First-principles data

a-SiO2 (4.1 OH/nm²), B atom (in BF2; bonded to 2 F, and to O of the surface) of reacted BF3 (split into BF2 (on O) and F (on Si)), θ = 0.69 nm⁻² by PBEsol ΔSCF on r2SCAN+rVV10 geometries (remark: its lab check passed, but had no case like this; one small patch, and a learned potential made the glass; the surface is metastable, as it has a lower form; other products may be lower) -> core-level B 1s binding energy (from the vacuum level of the adsorbate-free surface, calibrated to one measured line) 200.46 eV